Calculated properties

Ta7CaO9 in P4/mmm, #123, in the unit cell of BaTa7O9 by rSCAN → electronic density of states near the Fermi level (within about 0.4 eV) 0.202 states/eV per atom
In2B4PSb5 in P3m1, #156, (0001)-plane biaxial strain: -1.5% by HLE17 → electronic density of states near the Fermi level (within about 0.4 eV) 0.312 states/eV per atom
Sc4Te3Se in Fm-3m by PBEsol → electronic density of states near the Fermi level (within about 0.4 eV) 0.727 states/eV per atom
SnAuSb in P213, #198, (001)-plane biaxial strain: +2% by MS1 → electronic density of states near the Fermi level (within about 0.4 eV) 0.423 states/eV per atom